Simulation summary

2D heterostructure GeBi2Te4/phosphorene
functional: r2SCAN+rVV10
Eb: 17.18 meV/Å²
interlayer distance: 3.507 Å
interface dipole: -0.066 eV

PtSeS on MoSeTe
functional: r2SCAN+rVV10
Eb: 16.47 meV/Å²
interlayer distance: 3.586 Å
interface dipole: 0.279 eV